Computed values

Formula, Symmetry, Case, Method, Result
orthorhombic Y2RuNiGe4, "Amm2, orthorhombic", -, SevenNet-0 (machine-learned potential), min. optical phonon freq. at Γ (imag. as negative) -38.94 cm⁻¹
TiNbMo2N4, P-3m1, -, MACE-MPA-0 (machine-learned potential), min. optical phonon freq. at Γ (imag. as negative) 42.71 cm⁻¹
Sn2TeSe6, P-31m, -, MACE-MPA-0+D3(BJ) (machine-learned potential), min. optical phonon freq. at Γ (imag. as negative) 49.53 cm⁻¹
monoclinic CoNi3Au2Sn8, "Pm, monoclinic", -, PET-OMat-S (machine-learned potential), min. optical phonon freq. at Γ (imag. as negative) 50.28 cm⁻¹
Ni8PdAu3, P-6m2, -, EAM (force field), min. optical phonon freq. at Γ (imag. as negative) -66.36 cm⁻¹
trigonal BaCa2CuSnSiO8, "P3, trigonal", -, MACE-MPA-0 (machine-learned potential), min. optical phonon freq. at Γ (imag. as negative) -64.73 cm⁻¹
monoclinic In2SnGeS4, "P2/m, monoclinic", -, PET-OMat-S (machine-learned potential), min. optical phonon freq. at Γ (imag. as negative) -26.60 cm⁻¹
rhombohedral Ni3O8, "R-3, rhombohedral", -, MACE-MPA-0 (machine-learned potential), min. optical phonon freq. at Γ (imag. as negative) 172.6 cm⁻¹
tetragonal CoPt2Cu5, "I4/mmm, tetragonal", -, MACE-MPA-0 (machine-learned potential), min. optical phonon freq. at Γ (imag. as negative) 71.82 cm⁻¹
Mg2AgF5, Cmcm, -, PBE0-1/3, min. optical phonon freq. at Γ (imag. as negative) 60.69 cm⁻¹
cubic Li3GaN2, "Ia-3, cubic", "(110) biaxial strain, ε = -2%", PBEsol, min. optical phonon freq. at Γ (imag. as negative) 151.1 cm⁻¹; mean clamped-ion dielectric constant 5.097; mean long-wavelength refractive index 2.258
tetragonal FeRhAl2, "P4/mmm, tetragonal", -, PBEsol, min. optical phonon freq. at Γ (imag. as negative) 177.9 cm⁻¹
monoclinic Hf8Co4As3P, "Cm, monoclinic", -, PET-OMat-S (machine-learned potential), min. optical phonon freq. at Γ (imag. as negative) 80.37 cm⁻¹
trigonal SnHg2STe2, "P3m1, trigonal", -, r²SCAN, min. optical phonon freq. at Γ (imag. as negative) 22.39 cm⁻¹
Li2Sn3GeTe6, C2/m, -, PET-OMAD-S (machine-learned potential), min. optical phonon freq. at Γ (imag. as negative) 36.57 cm⁻¹
rhombohedral NiPt2Cu4, "R3m, rhombohedral", -, SevenNet-0 (machine-learned potential), min. optical phonon freq. at Γ (imag. as negative) 19.69 cm⁻¹
tetragonal Zr2MoGe2, "P4/mbm, tetragonal", -, MACE-MPA-0 (machine-learned potential), min. optical phonon freq. at Γ (imag. as negative) 36.67 cm⁻¹
coronene (C24H12), -, at 2 GPa, rVV10, min. optical phonon freq. at Γ (imag. as negative) 51.69 cm⁻¹
cubic LiMgNiPb, "F-43m, cubic", -, MACE-MPA-0 (machine-learned potential), min. optical phonon freq. at Γ (imag. as negative) 119.1 cm⁻¹
MgCu5, P-62m, -, EAM (force field), min. optical phonon freq. at Γ (imag. as negative) 101.6 cm⁻¹
orthorhombic HgBr2, "Cmc21, orthorhombic", at 4.5 GPa, rev-vdW-DF2, min. optical phonon freq. at Γ (imag. as negative) 28.82 cm⁻¹
rhombohedral PbZnTe2, "R3m, rhombohedral", "(0001) biaxial strain, ε = -1%", r2SCAN+D3(BJ), min. optical phonon freq. at Γ (imag. as negative) 24.27 cm⁻¹
tetragonal Fe3Co4Si, "I4/mmm, tetragonal", -, PET-OMat-S (machine-learned potential), min. optical phonon freq. at Γ (imag. as negative) 170.7 cm⁻¹
AgPbSeBr, P4/nmm, -, rVV10, min. optical phonon freq. at Γ (imag. as negative) -71.53 cm⁻¹